Simulation summary

## Ba2ZnGa4Ge3 (No. 115), neutral germanium antisite on the gallium site (site 3 of 3), 30-atom simulation cell
r2SCAN+SOC results
density of states within about 0.4 eV of the Fermi level: 0.273 states/eV per atom

## IrRh4Al5 (No. 123), neutral aluminum antisite on the iridium site, 40-atom simulation cell
HSE12s results
density of states within about 0.4 eV of the Fermi level: 0.233 states/eV per atom

## TiMoPd6 (No. 25), neutral palladium vacancy (site 3 of 4), 32-atom simulation cell
AM05 results
density of states within about 0.4 eV of the Fermi level: 0.709 states/eV per atom

## ordered SrMn2Si0.5Ge1.5 (No. 38)
optB86b-vdW results
density of states within about 0.4 eV of the Fermi level: 0.839 states/eV per atom
spin polarisation near the Fermi level: -15.77 %

## Sc3As2 (Pnma), P substituting for As (7-fold site), 1 in 16
PBEsol results
density of states within about 0.4 eV of the Fermi level: 0.812 states/eV per atom

## YNi4Sb2 (P42/mnm)
optPBE-vdW results
density of states within about 0.4 eV of the Fermi level: 0.785 states/eV per atom

## Hf3Ti5Si8 (Pm), Al substituting for Si (site 7 of 8), 6.25% Al
PBEsol results
density of states within about 0.4 eV of the Fermi level: 0.387 states/eV per atom

## ordered NbMo3.5W2.5 (No. 6)
v2-sregTM results
density of states within about 0.4 eV of the Fermi level: 0.490 states/eV per atom

## ordered Zr0.5Ti0.5V2Ge2 (No. 83)
PBEsol results
density of states within about 0.4 eV of the Fermi level: 0.662 states/eV per atom
energy of mixing from TiV2Ge2 and ZrV2Ge2 in the P4/mbm structure: 6.943 meV/atom

## Cr4GeSe8 (No. 216), neutral selenium antisite on the chromium site, 26-atom simulation cell
HSE06 results
density of states within about 0.4 eV of the Fermi level: 0.107 states/eV per atom
spin polarisation near the Fermi level: 9.50 %
net spin moment of the cell: 20.27 μB
largest spin moment on one atom: 3.112 μB

## SrMg6In6 (C2/m), neutral Mg vacancy (site 3 of 3), 26-atom cell
PBEsol results
density of states within about 0.4 eV of the Fermi level: 0.431 states/eV per atom

## Ta2Si (I4/mcm), Be substituting for Si, 25% Be
LDA results
density of states within about 0.4 eV of the Fermi level: 0.528 states/eV per atom

## Rh5Ga2Ge (No. 55)
HSE06 results
density of states within about 0.4 eV of the Fermi level: 0.367 states/eV per atom

## Ta4AlGe (I422), As substituting for Ge, 1 in 4
BEEF-vdW results
density of states within about 0.4 eV of the Fermi level: 0.631 states/eV per atom

## Ti5Sn3 (No. 193), aluminum on the tin site, 1-in-12 replacement
r2SCAN results
density of states within about 0.4 eV of the Fermi level: 0.812 states/eV per atom

## Pd2Ge (No. 157), tin on the palladium site (11-fold site), 1-in-18 replacement
HISS results
density of states within about 0.4 eV of the Fermi level: 0.175 states/eV per atom

## ScPdAuAg (No. 119), neutral gold antisite on the scandium site, 32-atom simulation cell
HSEsol results
density of states within about 0.4 eV of the Fermi level: 0.338 states/eV per atom

## 1T-TiSe2 (P-3m1), Ir substituting for Ti, 1 in 9
r2SCAN results
remark: doubtful: the average over energy may be far from the value at the Fermi level itself, and can even change the other way
density of states within about 0.4 eV of the Fermi level: 0.228 states/eV per atom

## Ag6TeO8 (No. 148), neutral oxygen vacancy (next to 1 O), 30-atom simulation cell
r2SCAN results
density of states within about 0.4 eV of the Fermi level: 0.440 states/eV per atom

## Sr2Ti2As2OF2 (I4/mmm)
PBEsol results
density of states within about 0.4 eV of the Fermi level: 0.374 states/eV per atom

## Pd4Cu3Sn2 (No. 12), neutral tin antisite on the copper site (next to 8 Pd and 4 Sn), 36-atom simulation cell
HISS results
density of states within about 0.4 eV of the Fermi level: 0.274 states/eV per atom

## Co2HfSi2 (No. 139)
r2SCAN results
density of states within about 0.4 eV of the Fermi level: 0.475 states/eV per atom

## YPt3As (I4mm), Au substituting for Pt (8-fold site), 1 in 15
r2SCAN results
density of states within about 0.4 eV of the Fermi level: 0.426 states/eV per atom

## Cu3BiS4 (No. 121), cobalt on the copper site (site 1 of 2), doped with 8.33% cobalt
r2SCAN+rVV10 results
density of states within about 0.4 eV of the Fermi level: 0.535 states/eV per atom

## K2NbCl6 (potassium hexachloroniobate(IV)) (No. 164), neutral hydrogen in an interstitial position, 27-atom simulation cell
MVS results
density of states within about 0.4 eV of the Fermi level: 0.663 states/eV per atom

## Ca2In3 (No. 43)
PBEsol results
density of states within about 0.4 eV of the Fermi level: 0.490 states/eV per atom

## MgTi3C (Pm-3m)
PBEsol results
density of states within about 0.4 eV of the Fermi level: 0.649 states/eV per atom

## TaNb5Mo6 (No. 71)
vdW-DF3-opt1 results
density of states within about 0.4 eV of the Fermi level: 0.709 states/eV per atom

## FeAuZn (P4/nmm)
r2SCAN results
density of states within about 0.4 eV of the Fermi level: 0.458 states/eV per atom
spin polarisation near the Fermi level: -40.80 %
largest spin moment on one atom: 2.828 μB

## PdCuZn2 (No. 123), neutral palladium vacancy, 32-atom simulation cell
r2SCAN results
density of states within about 0.4 eV of the Fermi level: 0.303 states/eV per atom

## BaMg5Al2 (No. 71)
r2SCAN results
density of states within about 0.4 eV of the Fermi level: 0.394 states/eV per atom

## CaHf3N4 (No. 194), cadmium on the calcium site, 1-in-6 replacement
HSE06 results
remark: doubtful: the cells may differ in a second way, such as a distortion that only some of them made, so their differences needn't come from the stated change
density of states within about 0.4 eV of the Fermi level: 0.187 states/eV per atom